Formula & Symmetry & System & Functional & Remark & Result \\
\hline
Ru$_2$AuAl$_3$ & P4/mmm & - & PBEsol & - & lowest optical phonon at the zone centre (negative if imaginary) 78.65 cm⁻¹ \\
LiFeCl$_4$ & I-4 & - & PBEsol & - & mean electron mass 5.03 electron masses \\
CaPtGe & Imm2 & - & HSE06 & - & density of states within about 0.2 eV of the Fermi level 0.296 states/eV per atom \\
Ag$_3$ScAl$_2$O$_6$ & C2/m & - & HISS & - & onset of strong absorption (10 per μm) 4.832 eV; reflectance at 589 nm 13.57 %; refractive index at 589 nm 2.167; extinction coefficient at 589 nm 0.000; refractive index at 193 nm 2.324; extinction coefficient at 193 nm 1.660 \\
Ir$_7$Cd & Immm & - & PBEsol & - & density of states within about 0.4 eV of the Fermi level 0.943 states/eV per atom \\
(010) Ti$_3$Ru surface & Immm & film thickness 6.7 Å & HSEsol & - & work function 4.6 eV \\
CuCdAlS$_3$ & Cm & - & r²SCAN & - & energy of formation -0.9 eV per atom \\
(11-20) TaRuGe surface & P-6m2 & film thickness 8.5 Å & PET-OMAD-S (machine-learned potential) & - & surface energy 2.4 J/m² \\
(11-20) LaYAsSb surface & R3m & film thickness 10.8 Å & HSE12s & doubtful: it includes the strain energy of another functional's geometry & surface energy 1.2 J/m² \\
HfZr$_4$NbN$_6$ & P3m1 & carbon substituting for nitrogen (C$_\text{N}$) (site 5 of 6), 1 in every 18 substituted & HSE06 & doubtful & substitution energy 0.8 eV \\
Zn2In3AlO8 & R-3m & neutral O vacancy (next to 3 In and 1 Zn), 28-atom cell & HSE06 & - & mean outward shift of the defect site's first shell of neighbours -0.076 Å; largest shift of a host atom 0.086 Å \\
CaRuO$_3$ & P6$_3$22 & sodium substituting for calcium (Na$_\text{Ca}$), 1 in every 6 substituted & SevenNet-l3i5 (machine-learned potential) & - & substitution energy 3.2 eV \\
(100) Mg$_4$Zr$_5$ surface & I4/mmm & film thickness 18.8 Å & HSE06 & doubtful: it includes the strain energy of another functional's geometry & surface energy 1.5 J/m² \\
Ta$_2$Te$_3$ & C2/m & sheet, 1L & r2SCAN+D3(BJ) & - & cleavage energy 0.4 J/m² \\
(11-20) Li$_6$NCl$_3$ surface & P-3m1 & film thickness 3.6 Å & TASK & - & electron affinity 0.3 eV \\
Pt$_4$S$_3$Se$_5$ & Pm & - & rVV10 & - & volume 21 Å³ per atom \\
CsTl$_2$NbTeSe$_3$ & Cm & - & HSE06 & - & energy of mixing from CsTl2NbTe4 and CsTl2NbSe4 in the I-42m structure -5.036 meV/atom \\
RuAgO$_4$ & C2/c & neutral ruthenium vacancy (V$_\text{Ru}$), 24-site supercell & PBEsol & - & mean outward shift of the defect site's first shell of neighbours 0.698 Å; largest shift of a host atom 0.905 Å \\
Ti5Se4 & I4/m & Sr substituting for Ti (12-fold site), 1 in 15 & SOGGA11 & - & density of states within about 0.4 eV of the Fermi level 0.863 states/eV per atom \\
CuSbS & Pnma & (010) surface, 5.9 Å film & PBEsol & - & surface energy 0.4 J/m² \\
Ti$_2$In$_5$ & P4/mbm & zirconium substituting for titanium (Zr$_\text{Ti}$), 1 in every 8 substituted & r2SCAN+SOC & doubtful: it includes the strain energy of another functional's geometry & substitution energy -0.4 eV \\
InAlPSb & P2$_1$/m & - & PBEsol & - & volume 22 Å³ per atom \\
MgRh5Zn4 & P4/mmm & (110) surface, 4.2 Å film & HSE06 & - & density of states within about 0.2 eV of the Fermi level 0.506 states/eV per atom \\
(010) TaNbNi surface & Fddd & film thickness 6.3 Å & HSE06 & - & calculated band gap 0.0 eV \\